Calculated properties

RPBE on r2SCAN geometries gives Na solute in NTi in #225 (rich limits from the elemental reference phases or the onset of spontaneous vacancy formation, neglecting secondary compound phases) (remark: the same calculation in r2SCAN missed its lab check) a Ti-rich equilibrium activation enthalpy of diffusion via V_Ti, with its most stable site as the zero of energy of 5.28 eV and an equilibrium activation energy Q for diffusion via Ti vacancies in the N-rich limit, measured from its lowest-energy site of 3.51 eV.
RPBE on r2SCAN geometries gives Si solute in NTi2 in #136 (rich limits from the elemental reference phases or the onset of spontaneous vacancy formation, neglecting secondary compound phases) (remark: the same calculation in r2SCAN missed its lab check) a Ti-rich equilibrium activation enthalpy of diffusion via V_Ti, with its most stable site as the zero of energy of 7.03 eV and an equilibrium activation energy Q for diffusion via Ti vacancies in the N-rich limit, measured from its lowest-energy site of 3.31 eV.
PBEsol on r2SCAN geometries gives dissolved Ru in Ti5Si3 in P63/mcm (rich limits set by the pure elements or spontaneous vacancies, ignoring other compounds) (remark: the same calculation in r2SCAN missed its lab check) a Ti-rich equilibrium activation enthalpy of diffusion via V_Ti, with its most stable site as the zero of energy of 6.11 eV and an equilibrium activation energy Q for diffusion via Ti vacancies in the Si-rich limit, measured from its lowest-energy site of 4.53 eV.
DFT (r2SCAN) gives Al solute in B2Ti in #191 (rich limits from the elemental reference phases or the onset of spontaneous vacancy formation, neglecting secondary compound phases) (remark: this method missed its lab check; may not be converged with the cell's size; this route is in doubt) a Ti-rich equilibrium activation enthalpy of diffusion via V_Ti, with its most stable site as the zero of energy of 11.19 eV and an equilibrium activation energy Q for diffusion via Ti vacancies in the B-rich limit, measured from its lowest-energy site of 7.39 eV.